Compound; Symmetry; Method; Remark; Energy of mixing from InGa2Al2N5 and InSc2Al2N5 in the Imm2 structure [meV/atom]
InScGaAl2N5; Cm; DFT (LDA); doubtful: it includes the strain energy of another functional's geometry; 14.20